Boltzmann equation in r2SCAN+U, with Ag's mass set to 23 predicts that delafossite silver cobaltite (space group R$\bar{3}$m) (temperature: 300, mass of: Ag, mass: 23.0) has a share of the lattice thermal conductivity that is tunnelling between modes at 300 K by the Boltzmann equation in r2SCAN+U, with one element's mass changed of 0.07 %, a share of the heat-carrying phonons' scattering that is by four-phonon collisions at 300 K by the Boltzmann equation in r2SCAN+U, with one element's mass changed of 12.1 %, a free path beyond which half of the heat is carried at 300 K by the Boltzmann equation in r2SCAN+U, with one element's mass changed of 77.8 nm, a lattice thermal conductivity along a at 300 K by the Boltzmann equation in r2SCAN+U, with one element's mass changed of 112.63 W/(m K), a lattice thermal conductivity along b at 300 K by the Boltzmann equation in r2SCAN+U, with one element's mass changed of 112.63 W/(m K) and a lattice thermal conductivity along c at 300 K by the Boltzmann equation in r2SCAN+U, with one element's mass changed of 62.68 W/(m K).

Boltzmann equation in r2SCAN+U, with Cs's mass set to 204.4 gives rhombohedral Cs$_2$Mo$_4$O$_{13}$ (dicesium tetramolybdate) (space group R3) (temperature: 300, mass of: Cs, mass: 204.4) a share of the lattice thermal conductivity that is tunnelling between modes at 300 K by the Boltzmann equation in r2SCAN+U, with one element's mass changed of 24.00 %, a share of the heat-carrying phonons' scattering that is by four-phonon collisions at 300 K by the Boltzmann equation in r2SCAN+U, with one element's mass changed of 15.0 %, a free path beyond which half of the heat is carried at 300 K by the Boltzmann equation in r2SCAN+U, with one element's mass changed of 5.8 nm, a lattice thermal conductivity along a at 300 K by the Boltzmann equation in r2SCAN+U, with one element's mass changed of 1.42 W/(m K), a lattice thermal conductivity along b at 300 K by the Boltzmann equation in r2SCAN+U, with one element's mass changed of 1.42 W/(m K) and a lattice thermal conductivity along c at 300 K by the Boltzmann equation in r2SCAN+U, with one element's mass changed of 0.48 W/(m K).

Boltzmann equation in r2SCAN+U, with Ni's mass set to 24.3 gives rhombohedral MgNiO$_3$ (space group R$\bar{3}$) (temperature: 300, mass of: Ni, mass: 24.3) a share of the lattice thermal conductivity that is tunnelling between modes at 300 K by the Boltzmann equation in r2SCAN+U, with one element's mass changed of 1.39 %, a share of the heat-carrying phonons' scattering that is by four-phonon collisions at 300 K by the Boltzmann equation in r2SCAN+U, with one element's mass changed of 3.6 %, a free path beyond which half of the heat is carried at 300 K by the Boltzmann equation in r2SCAN+U, with one element's mass changed of 51.9 nm, a lattice thermal conductivity along a at 300 K by the Boltzmann equation in r2SCAN+U, with one element's mass changed of 26.10 W/(m K), a lattice thermal conductivity along b at 300 K by the Boltzmann equation in r2SCAN+U, with one element's mass changed of 26.10 W/(m K) and a lattice thermal conductivity along c at 300 K by the Boltzmann equation in r2SCAN+U, with one element's mass changed of 20.43 W/(m K).

Boltzmann equation in r2SCAN+U, with Na's mass set to 39.1 predicts that tetragonal NaCuO (space group I4/mmm) (temperature: 300, mass of: Na, mass: 39.1) has a share of the lattice thermal conductivity that is tunnelling between modes at 300 K by the Boltzmann equation in r2SCAN+U, with one element's mass changed of 5.00 %, a share of the heat-carrying phonons' scattering that is by four-phonon collisions at 300 K by the Boltzmann equation in r2SCAN+U, with one element's mass changed of 10.0 %, a free path beyond which half of the heat is carried at 300 K by the Boltzmann equation in r2SCAN+U, with one element's mass changed of 20.7 nm, a lattice thermal conductivity along a at 300 K by the Boltzmann equation in r2SCAN+U, with one element's mass changed of 4.67 W/(m K), a lattice thermal conductivity along b at 300 K by the Boltzmann equation in r2SCAN+U, with one element's mass changed of 4.67 W/(m K) and a lattice thermal conductivity along c at 300 K by the Boltzmann equation in r2SCAN+U, with one element's mass changed of 4.27 W/(m K).